formula, space group, case, theory, remark, result, measured
tetragonal AlGa2Mo, I4/mmm, -, DFT (PBEsol), -, lowest optical phonon at the zone centre (negative if imaginary) 141.9 cm⁻¹, -
Ta3Cu, Pm-3n, -, DFT-LDA, -, lowest optical phonon at the zone centre (negative if imaginary) 72.42 cm⁻¹, -
4Ha-tantalum(IV) selenide, -, -3% biaxial strain parallel to (0001), r2SCAN+D3(BJ), -, lattice constant a 3.344 Å; lattice constant c 25.91 Å; density 8.967 g/cm³; mean distance to the nearest neighbour 2.568 Å; shortest distance from Se to its first shell of neighbours 2.566 Å; longest distance from Se to its first shell of neighbours 2.570 Å, "unstrained TaSe2 (4H(a), P-6m2): a = 3.43, c = 25.55 Å; unstrained TaSe2 (4Ha, P-6m2): density = 8.665 g/cm³"
tetragonal ordered Rb0.5K0.5NbO3, I4mm, -, r2SCAN meta-GGA, -, density 5.045 g/cm³; mean distance to the nearest neighbour 2.095 Å; lattice constant a 5.639 Å; lattice constant c 8.413 Å; mean distance from K to its 12 nearest neighbours 2.875 Å; mean distance from Rb to its 12 nearest neighbours 2.874 Å, -
hexagonal AlCuLa, P-62m, -, DFT (PBEsol), -, volume 20.5 Å³ per atom, -
tetragonal ZnAuTi4, P4/mmm, -, DFT (PBEsol), without LO-TO splitting, top optical phonon 297 cm⁻¹, -
trigonal ordered Hg0.5Zn0.5S0.75Te0.25, P3m1, -, PET-OMAD-S (machine-learned potential), -, lowest optical phonon at the zone centre (negative if imaginary) 20.34 cm⁻¹, -
trigonal Sc2N, P-3m1, -, SevenNet-l3i5 (machine-learned potential), -, bulk modulus 110 GPa, -
3R-tungsten(IV) selenide, -, +0.5% biaxial strain parallel to (0001), DFT-LDA, -, theoretical band gap 0.87 eV, unstrained WSe2 (P63/mmc): band gap = 1.22 eV (indirect)
LaHTe2, P21/m, -, SevenNet-0 (machine-learned potential), doubtful: it relaxed to a cell whose proportions differ from the given one's by over 8%; without LO-TO splitting, top optical phonon 1827 cm⁻¹, -
orthorhombic In2AlCo4Ge, Pmmm, "+4.5% biaxial strain parallel to (001), zero out-of-plane strain", GAM, -, theoretical band gap 0.00 eV, -
Na2GeN2, I4/mmm, -, PBEsol+SOC, -, theoretical smallest direct gap 0.639 eV, -
monoclinic MoRe2S4SeTe, Cm, -, HSE06+D3(BJ), -, mean electron mass 0.81 electron masses, -
Ca3Ta2O8, C2/m, on the lattice of Ca3V2O8, DFT (PBEsol), -, theoretical band gap 4.11 eV, -
rhombohedral Na2KP, R3m, -, DFT (PBEsol), -, shear modulus (Hill average) 9.45 GPa; Young's modulus (Hill average) 23.55 GPa; elastic constant C11 45.52 GPa; elastic constant C12 16.11 GPa; elastic constant C13 2.47 GPa; elastic constant C33 21.18 GPa, -
cubic GaAuTi, F-43m, -, PET-OMat-S (machine-learned potential), -, shear modulus (Hill average) 50.23 GPa; Young's modulus (Hill average) 131.8 GPa; elastic constant C11 159.6 GPa; elastic constant C12 94.86 GPa; elastic constant C44 67.48 GPa; Poisson's ratio (Hill average) 0.311, -